MgHfN2 (R-3m) by r2SCAN+rVV10 => formation energy -1.7 eV/atom